Computed values

Q: What does r2SCAN+rVV10 give for F2 adsorbed on bare Ni(111) (coverage 1.20 per nm², reacted: split into 2 × F (on Ni), 1 F-F bond opened)?
A: The Bader charge of the adsorbate, summed over its original atoms is -1.38 e, the adsorption-induced work function change is 0.34 eV and the adsorbate spin magnetic moment from Hirshfeld partitioning (absolute value) is 0.18 μB.